Compound & Symmetry & System & Method & Remark & E$_{surf}$ [J m-2] & experiment \\
\hline
(001) CuAl$_{2}$ surface & #12 & 4.5 Å film & PET-OMAD-S (machine-learned potential) & - & 0.84 & - \\
Si5CGe4 & R3m & (11-20) surface, 3.8 Å film & PBEsol & - & 0.75 & - \\
(110) alpha-aluminium surface & - & 8.5 Å film & PET-MAD-S 1.6 (machine-learned potential) & - & 1.13 & Al (Fm-3m): mean surface energy = 0.98 J/m² \\
(010) ordered Al$_{0.75}$In$_{0.25}$P$_{0.5}$Sb$_{0.5}$ surface & #8 & 10.6 Å film & PBE+D3 & doubtful: it includes the strain energy of another functional's geometry & 0.72 & - \\
(0001) hcp scandium surface & #194 & 5.1 Å film & PBE & doubtful: it includes the strain energy of another functional's geometry & 1.21 & - \\
(100) ordered Ga$_{0.2}$Al$_{0.8}$P surface & #82 & 8.7 Å film & PBEsol+D3(BJ) & doubtful: it includes the strain energy of another functional's geometry & 1.77 & - \\
(010) MoTi surface & #65 & 7.0 Å film & r2SCAN & - & 2.36 & - \\
(11$\bar{2}$0) HgGeNAs surface & #156 & 3.9 Å film & TPSS & doubtful: it includes the strain energy of another functional's geometry & 0.25 & - \\
carborundum (SiC) & #194 & (10$\bar{1}$0) surface, 7.4 Å film & PBEsol & - & 3.25 & SiC (hexagonal, P63mc): mean surface energy = 3 J/m² \\
(100) ordered InAs$_{0.8}$Sb$_{0.2}$ surface & #119 & 8.8 Å film & PET-MAD-S 1.6+D3(BJ) (machine-learned potential) & - & 0.66 & - \\
(11$\bar{2}$0) FeNi surface & #187 & 6.2 Å film & PET-OMat-S (machine-learned potential) & - & 2.41 & - \\
(11$\bar{2}$0) ordered In$_{0.4}$Al$_{0.6}$As surface & #160 & 8.3 Å film & PBEsol & - & 0.64 & - \\
Ni & Fm-3m & (001) surface, 15.8 Å film & PET-OMat-S (machine-learned potential) & - & 2.44 & Ni (Fm-3m): mean surface energy = 1.86 J/m² (in ultra high vacuum or helium) \\
MgGeN2 & R3m & (11-20) surface, 6.4 Å film & PBEsol & - & 1.26 & - \\
PbZnSSe & P63mc & (10-10) surface, 6.8 Å film & r2SCAN & - & 0.15 & - \\
(110) ordered LiMg$_{0.5}$Cd$_{0.5}$ surface & #225 & 9.5 Å film & PBE & - & 0.64 & - \\
Ge3Si3C2 & P3m1 & (11-20) surface, 6.7 Å film & PBEsol & - & 0.68 & - \\
(11$\bar{2}$0) FeCo surface & #187 & 5.0 Å film & PBE & - & 2.07 & - \\
(110) CsCl-type AgLi surface & - & 11.2 Å film & rSCAN & doubtful: it includes the strain energy of another functional's geometry & 0.64 & - \\
(0001) W$_{3}$Ta surface & #166 & 4.6 Å film & EAM (force field) & - & 3.14 & - \\
(11$\bar{2}$0) TiSiC$_{2}$ surface & #156 & 6.4 Å film & MACE-MPA-0 (machine-learned potential) & - & 1.85 & - \\
(100) LiZr surface & #129 & 6.0 Å film & r2SCAN & doubtful: it includes the strain energy of another functional's geometry & 1.18 & - \\
(111) Cu$_{3}$Co surface & #221 & 6.1 Å film & MEAM (force field) & - & 1.28 & - \\
(100) Ca$_{2}$Rb$_{4}$CsAs$_{3}$ surface & #139 & 8.2 Å film & PBE & - & 0.27 & - \\
(11$\bar{2}$0) Zn$_{2}$BeS$_{2}$Se surface & #156 & 3.7 Å film & WC & doubtful: it includes the strain energy of another functional's geometry & 0.46 & - \\
(100) orthorhombic ruthenium diboride surface & - & 4.3 Å film & PET-OMAD-S (machine-learned potential) & - & 2.91 & - \\
(010) ordered Zr$_{0.5}$Hf$_{0.5}$O$_{2}$ surface & #11 & 3.4 Å film & PBE & doubtful: it includes the strain energy of another functional's geometry & 0.89 & - \\
(111) body-centered cubic wolfram surface & - & 10.0 Å film & PBEsol & - & 3.85 & W (Im-3m): mean surface energy = 2.8 J/m² (solid-vapor surface) \\
GaAlSb2 & P3m1 & (11-20) surface, 8.7 Å film & PBE & doubtful: it includes the strain energy of another functional's geometry & 0.42 & - \\
(100) ZrHfN surface & #65 & 3.7 Å film & r2SCAN & - & 2.26 & - \\
Si3CGe2 & I-4m2 & (100) surface, 7.2 Å film & PBEsol & - & 1.00 & - \\
(100) PdHf$_{2}$ surface & #139 & 6.5 Å film & r2SCAN+D3(BJ) & doubtful: it includes the strain energy of another functional's geometry & 2.44 & - \\